LiNbO3 in C2/m, +0.5% biaxial strain in the (001) plane by GGA-PBEsol → hole effective mass mh* harmonically averaged over directions 1.488 m0, ΔE vs. the undeformed cell 0.230 meV per atom, average in-plane stress (tensile positive) 1.239 GPa
Ge2Se3Sn2Te in Pm, uniaxially strained by +1.6% along [010], zero transverse strain by GLLB-SC → hole effective mass mh* harmonically averaged over directions 0.336 m0
N2SiZn in P3m1 by LDA → hole effective mass mh* harmonically averaged over directions 0.792 m0
Zn3S2Se in I-4m2 by GLLB-SC → hole effective mass mh* harmonically averaged over directions 0.383 m0
wurtzite CSi, uniaxially strained by -2.25% along [11-20], zero transverse strain by WC → hole effective mass mh* harmonically averaged over directions 0.698 m0; vs measured: unstrained CSi (phase not stated): hole mass 1 m_e (mean value)
HfO4Sn in P4/mmm by GLLB-SC → hole effective mass mh* harmonically averaged over directions 1.018 m0
Pb2Zn2STe3 in Pm by GGA-PBE → hole effective mass mh* harmonically averaged over directions 0.396 m0
ILi in P6_3/mmc by GGA-PBE (remark: doubtful) → hole effective mass mh* harmonically averaged over directions 0.888 m0
Au3RbSe2 in P-3m1, under biaxial strain of +1.2% in the (0001) plane by GGA-PBEsol → hole effective mass mh* harmonically averaged over directions 0.383 m0, ΔE vs. the undeformed cell 0.566 meV per atom, average in-plane stress (tensile positive) 0.271 GPa
CdSe4Y2 in P3m1, pressure: 0.5 GPa by revTPSS → hole effective mass mh* harmonically averaged over directions 1.814 m0
Al2CoO4 in Fd-3m by LDA → hole effective mass mh* harmonically averaged over directions 3.783 m0, largest local spin magnetic moment μ_spin 2.437 μ_B; vs measured: ordered moment 1.9 μB (spinel, for Co, collinear, along [001])
BaCaO6Sn2 in Pmm2 by GGA-PBEsol (remark: doubtful) → hole effective mass mh* harmonically averaged over directions 1.341 m0
Ba4SbScSe10Y2 in Cm by GGA-PBEsol → hole effective mass mh* harmonically averaged over directions 1.849 m0
MgO4ScY in Aem2 by GGA-PBE (remark: doubtful) → hole effective mass mh* harmonically averaged over directions 2.544 m0
Al2Mg3N4 in C2/c by LDA (remark: doubtful) → hole effective mass mh* harmonically averaged over directions 0.784 m0
GeMg2O6Si in Cc, shear strain of +1.5% between the [100] and [010] directions by GGA-PBEsol → hole effective mass mh* harmonically averaged over directions 3.706 m0, ΔE vs. the undeformed cell 0.453 meV per atom, τ_shear 0.843 GPa
GaNbO6Pb2 in Amm2 by r²SCAN → hole effective mass mh* harmonically averaged over directions 0.567 m0
La3NbO7 in Cmcm by GGA-PBEsol → hole effective mass mh* harmonically averaged over directions 2.127 m0
ordered PbCl0.4Br1.6 in P4/n by r²SCAN (remark: doubtful) → hole effective mass mh* harmonically averaged over directions 1.305 m0
InAlN2 in Pna21, +1% uniaxial strain along [010] by r²SCAN → hole effective mass mh* harmonically averaged over directions 0.568 m0, ΔE vs. the undeformed cell 0.847 meV per atom, uniaxial stress σ (positive in tension) 2.271 GPa
LaAlO3 in Imma, +2.4% biaxial strain in the (001) plane by r²SCAN (remark: doubtful) → hole effective mass mh* harmonically averaged over directions 1.655 m0
ordered Si0.5Ge2.5N4 in Pm by GGA-PBEsol (remark: doubtful) → hole effective mass mh* harmonically averaged over directions 6.885 m0
Hf2ZrTiO8 in P-42m, -1.5% biaxial strain in the (001) plane by r²SCAN → hole effective mass mh* harmonically averaged over directions 2.598 m0
Li3AsO4 in Pmn21, +1.5% biaxial strain in the (001) plane by GGA-PBE (remark: doubtful) → hole effective mass mh* harmonically averaged over directions 3.008 m0